First-principles data

formula & space group & case & functional & average outward displacement of the defect's nearest neighbors [angstrom] & maximum displacement of a host atom from its unrelaxed position [angstrom] \\
\hline
Ge5Si7 & P3m1, trigonal & V_Ge× defect (site 4 of 5), 36-atom cell & GGA-PBEsol & -0.439 & 0.667 \\
Al2Ru4NbTi & P4/mmm, tetragonal & Ti_Al× defect (site 2 of 2), 32-atom cell & r²SCAN & -0.016 & 0.037 \\
Si3CGe2 & P3m1, trigonal & V_C× defect, 24-atom cell & GGA-PBEsol & -1.289 & 1.289 \\
bridgmanite (magnesium metasilicate) & - & V_Si× defect, 40-atom cell & GGA-PBEsol & 0.161 & 0.285 \\
ZrSi5C6 & R3, rhombohedral & Si_C× defect (site 2 of 4), 24-atom cell & GGA-PBE & 0.275 & 0.322 \\
AlGa2InO6 & R3, rhombohedral & V_Al× defect, 40-atom cell & GGA-PBE & 0.214 & 0.249 \\
Sc5InN6 & P2/m & neutral Sc vacancy (site 2 of 3), 24-atom cell & GGA-PBEsol & 0.135 & 0.138 \\
Ga4Al4P7As & P3m1 & neutral Ga-on-Al antisite (site 1 of 4), 48-atom cell & GGA-PBEsol & -0.006 & 0.008 \\